Simulation summary

We ran GGA-PBEsol on YAlN2 (Pmmn) and found that its calculated energy gap is 0.91 eV.

When F6K2MgMn (C2/m) is calculated with HSE, the calculated energy gap is 5.34 eV.

We ran HSE06@PBE on wurtzite zinc selenide (P6_3mc) (+3% equibiaxial strain in (0001)) and found that its calculated energy gap is 2.16 eV. As measured, unstrained ZnSe (wurtzite, P63mc) has a band gap of 2.8 eV.

When ZB gallium arsenide is calculated with HSE06@PBE, the calculated energy gap is 1.25 eV. When it is measured, the band gap is 1.42 eV (sphalerite, 298 K).

We ran r²SCAN on AuB4C4Li3 (P2/m) and found that its calculated energy gap is 0.00 eV.

We ran r²SCAN on CrH2Sc (Pmmm) ([001] axis strained uniaxially by +1%) and found that its calculated energy gap is 0.00 eV.

When a 2D sheet of gallium antimonide is calculated with HSE, the calculated energy gap is 0.00 eV.

When ordered TlCl0.5Br0.5 (R-3m) is calculated with HSE06@PBE, the calculated energy gap is 2.64 eV.

When beta-zinc metaphosphate is calculated with HSE06@PBE, the calculated energy gap is 6.88 eV.

When Co2NiPd (Cmmm) is calculated with DFT-LDA, the calculated energy gap is 0.00 eV.

When Sc2Ge2Te5 (P-3m1) is calculated with rev-vdW-DF2, the calculated energy gap is 0.62 eV.

We ran vdW-DF on C2Mo (P6_3/mmc) and found that its calculated energy gap is 0.00 eV.